DFT results

1. Ge₅Si₂C (Pm), Vac_{C}⁰ center, 32 atoms/cell: DFT-HSE06 density of states within about 0.4 eV of the Fermi level 0.145 states/eV per atom
2. SrZnBiH (P3m1), (112̄0) surface, 6.7 Å thick film: HSE12 electron affinity 2.59 eV